Simulation summary

With r²SCAN, we obtain for the (10-11) surface of Lu2CoAl3 (P63/mmc) (ending in half a plane of Co over Al) an outward displacement of the outermost Co atoms relative to the slab centre of -0.48 Å.
With r²SCAN, we obtain for the AgF4OV(001) surface (P2_1/c) (outermost layer F, subsurface F) an outward displacement of the outermost F atoms relative to the slab centre of -0.14 Å.
Calculations on the AlNO2Zn2(310) surface (Cmc2_1) (outermost layer ZnO, subsurface ZnAlON) with r²SCAN yield an outward displacement of the outermost O atoms relative to the slab centre of 0.08 Å and an outward displacement of the outermost Zn atoms relative to the slab centre of -0.23 Å.
With r²SCAN, we obtain for the β-N2SZr2(10-12) surface (outermost layer Zr, subsurface N) an outward displacement of the outermost Zr atoms relative to the slab centre of -0.23 Å.